DFT results

Within B3LYP-D4/C-PCM, H₃PO₄-induced splitting of WO₂(OH)-OWO₂OH (WO₃ model cluster) at its W–O bond under aqueous conditions (3 additional explicit water molecules, 1 M etchant, pathway in which the metal first binds the incoming group) (remark: this method missed its lab check; rough, as its top isn't a saddle; the metal has fewer neighbors than in many solids, so may react far more easily than its film; the metal may hold too few waters; ωB97M-V's barriers on metals are below measured ones; forms with a further bridge, which can be much lower, were left out) is found to have a Gibbs free energy at 25 °C of the upper point relative to the lower point (points taken from the ωB97M-V barrier) of 16.0 kJ/mol.
the oxidative attack of H₂O₂ on the Si–Si bond of Si(SiH₃)₂(OH)–SiH₃ (a cluster representing silicon) in water (explicit solvation by 3 extra waters, 1 molar etchant, oxidation in more than one elementary step) was studied in B3LYP-D4/C-PCM (remark: this method missed its lab check), where its Gibbs free energy at 25 °C of the upper point relative to the lower point (points taken from the ωB97M-V barrier) equals 101.2 kJ/mol.
the splitting of the B(OH)F-OSi(OH)₃ cluster (borosilicate glass model) at its B-O linkage by HF with H₃O⁺ participation in aqueous medium (associative mechanism, 3 additional explicit waters, preformed etchant complex at 1 mol/L) was studied in B3LYP-D4/C-PCM (remark: this method missed its lab check; rough, as its top isn't a saddle), where its Gibbs free energy at 25 °C of the upper point relative to the lower point (points taken from the ωB97M-V barrier) equals 45.6 kJ/mol.
Within B3LYP-D4/C-PCM, the aqueous cleavage of the Si-O bond of Si(OH)3-OGa(OH)2(H2O) (a cluster model of a silicate of Ga) by H3PO4 (3 further explicit waters, etchant at 1 mol/L, associative path) (remark: this method missed its lab check; the metal has fewer neighbors than in many solids, so may react far more easily than its film; the metal may hold too few waters; forms with a further bridge, which can be much lower, were left out) is found to have a Gibbs free energy at 25 °C of the upper point relative to the lower point (points taken from the ωB97M-V barrier) of 69.5 kJ/mol.
the splitting of the silicon–nitrogen bond of Si(NH₂)₂-NH in the Si(NH₂)₂NH(SiH₂NH)₂ ring, a molecular model of silicon nitride, on reaction with H₃PO₄ in water (3 additional explicit water molecules, 1 M etchant, associative mechanism) was studied in B3LYP-D4/C-PCM (remark: this method missed its lab check; ωB97M-V's Si-N barriers are far below those from measured etch rates), where its Gibbs free energy at 25 °C of the upper point relative to the lower point (points taken from the ωB97M-V barrier) equals 27.5 kJ/mol.
the aqueous cleavage of the Ti-N bond of Ti(NH2)3-NHTi(NH2)3 (a cluster model of a nitrogen-rich nitride of Ti) by acid hydrolysis with H3O⁺ (3 more waters included explicitly, 1 mol dm⁻³ etchant, proceeds by hydrolysis) was studied in B3LYP-D4/C-PCM (remark: this method missed its lab check; the metal has fewer neighbors than in many solids, so may react far more easily than its film; the metal may hold too few waters; ωB97M-V's barriers on metals are below measured ones; forms with a further bridge, which can be much lower, were left out), where its Gibbs free energy at 25 °C of the upper point relative to the lower point (points taken from the ωB97M-V barrier) equals 32.1 kJ/mol.
Within B3LYP-D4/C-PCM, the aqueous cleavage of the Si-H bond of Si-H on the dimer of a nine-atom cage cut from Si(100) and capped with H (a cluster model of silicon) by water (associative route in pure H₂O, 3 explicit waters in addition to the reactants) (remark: this method missed its lab check) is found to have a Gibbs free energy at 25 °C of the upper point relative to the lower point (points taken from the ωB97M-V barrier) of 150.4 kJ/mol.
Within B3LYP-D4/C-PCM, Si–O bond cleavage in Si(OH)₂F-OSi(OH)₃ (SiO₂ cluster model) by OH⁻ and N(CH₃)₄⁺ in aqueous solution (associative mechanism, 3 additional explicit waters, preformed etchant complex at 1 mol/L) (remark: this method missed its lab check) is found to have a Gibbs free energy at 25 °C of the upper point relative to the lower point (points taken from the ωB97M-V barrier) of 56.0 kJ/mol.